crystal, space group, functional, real part of the dielectric constant at a wavelength of 633 nm, Im(ε) at 633 nm
SrLa3Ru, Pm-3m, r2SCAN, 1.9, 14